DFT results

With PBEsol, we obtain for rhombohedral CdSiN2 [R3m, no. 160] (+1% equibiaxial strain in (0001), other strain components zero) an avg. NN distance rNN of 1.841 Å, a shortest bond length from Si to its first coordination sphere of 1.636 Å and a distance from silicon to the furthest atom in its first coordination sphere of 1.636 Å.
With PBEsol, we obtain for FePtB2 [Imma] (on the lattice of FeNiB2) an avg. NN distance rNN of 1.905 Å and a Pt-site bond length averaged over the 7 nearest neighbours of 2.171 Å.
Calculations on orthorhombic Sc2InN3 [Immm, no. 71] (under +6.75% shear between [100] and [010]) with PBEsol yield an avg. NN distance rNN of 2.227 Å, a shortest bond length from In to its first coordination sphere of 2.271 Å and a distance from indium to the furthest atom in its first coordination sphere of 2.330 Å.
With PBEsol, we obtain for tetragonal BaMn2Sb2 [I4/mmm, no. 139] (ε = +2.4% along [110], all other strain components zero) (remark: not the ground state) an avg. NN distance rNN of 2.843 Å, a shortest bond length from Mn to its first coordination sphere of 2.660 Å and a distance from manganese to the furthest atom in its first coordination sphere of 2.660 Å.
With PBE, we obtain for high quartz (SiO2) (+2.4% equibiaxial strain in (0001), other strain components zero) an avg. NN distance rNN of 1.642 Å, a shortest bond length from O to its first coordination sphere of 1.642 Å and a distance from oxygen to the furthest atom in its first coordination sphere of 1.642 Å.
With r2SCAN, we obtain for NaPt3C [P6/mmm] (on the lattice of NaPt3B) an avg. NN distance rNN of 2.258 Å and a C-site bond length averaged over the 6 nearest neighbours of 2.130 Å.
Calculations on Mg2TiSiO6 [Cm] (on the lattice of Mg2SiGeO6) with r2SCAN yield an avg. NN distance rNN of 1.765 Å and a Ti-site bond length averaged over the 4 nearest neighbours of 1.796 Å.
With PBE, we obtain for In3ScO6 [R3] (+4.5% shear strain between [1-100] and [11-20]) an avg. NN distance rNN of 2.111 Å, a shortest bond length from O to its first coordination sphere of 2.068 Å and a distance from oxygen to the furthest atom in its first coordination sphere of 2.319 Å.
Calculations on tetragonal Fe3Co2Pd [P4/mmm, no. 123] (same cell size and shape as Fe3Co2Ni) with PBE yield an avg. NN distance rNN of 2.436 Å and a Pd-site bond length averaged over the 14 nearest neighbours of 2.706 Å.
Calculations on In2Ga2N3As [Pm] (+1.5% uniaxial strain along [100], other dimensions held) with PBE yield an avg. NN distance rNN of 2.089 Å, a shortest bond length from N to its first coordination sphere of 1.964 Å and a distance from nitrogen to the furthest atom in its first coordination sphere of 2.304 Å.
With PBEsol, we obtain for orthorhombic Co2PtNi [Pmmm, no. 47] (same cell size and shape as Co2PtPd) an avg. NN distance rNN of 2.506 Å and a Ni-site bond length averaged over the 12 nearest neighbours of 2.588 Å.
Calculations on tetragonal SrPbHf2O6 [P4/mmm, no. 123] (same cell size and shape as SrPbTi2O6) with r2SCAN yield an avg. NN distance rNN of 2.121 Å and a Hf-site bond length averaged over the 6 nearest neighbours of 1.964 Å.
With PBE, we obtain for tetragonal Pb2NbRuO6 [P4/mmm, no. 123] (-2.25% equibiaxial strain in (001), other strain components zero) an avg. NN distance rNN of 2.120 Å, a shortest bond length from Ru to its first coordination sphere of 1.981 Å and a distance from ruthenium to the furthest atom in its first coordination sphere of 2.032 Å.
Calculations on hexagonal HfCo6Ge6 [P6/mmm, no. 191] (+2.4% equibiaxial strain in (0001), other strain components zero) with PBEsol yield an avg. NN distance rNN of 2.440 Å, a shortest bond length from Hf to its first coordination sphere of 2.607 Å and a distance from hafnium to the furthest atom in its first coordination sphere of 3.189 Å.
With PBE, we obtain for HfZr5N6 [P-6m2] (+2.4% biaxial strain in the (11-20) plane, other dimensions held) an avg. NN distance rNN of 2.315 Å, a shortest bond length from N to its first coordination sphere of 2.298 Å and a distance from nitrogen to the furthest atom in its first coordination sphere of 2.371 Å.
Calculations on trigonal ScB2N3 [P-3m1, no. 164] (same cell size and shape as AlB2N3) with rev-vdW-DF2 yield an avg. NN distance rNN of 1.678 Å and a Sc-site bond length averaged over the 3 nearest neighbours of 1.904 Å.